{"formula": "coesite (SiO2)", "xc": "GW (G0W0 from r2SCAN)", "calculated band gap [eV]": 9.54, "measured": "SiO2 (quartz, P3121): band gap = 9.0 eV (approximate)"}
{"formula": "TaW2B6", "sg": "R-3m", "xc": "DFT (r2SCAN)", "calculated band gap [eV]": 0.00}
{"formula": "MgInF3", "sg": "Pm-3m", "xc": "hybrid DFT (HSE06)", "calculated band gap [eV]": 3.67}
{"formula": "PbHg3CdZn4Sn3O16", "sg": "P1", "xc": "DFT (r2SCAN)", "calculated band gap [eV]": 0.58}